DFT results

CHCHCHCHCHCC(ads) on Mo(110) | rev-vdW-DF2 | nearest-neighbour C_ads–Mo_surf distance: 2.06 Å | maximum C–C bond distance in the adsorbate: 1.48 Å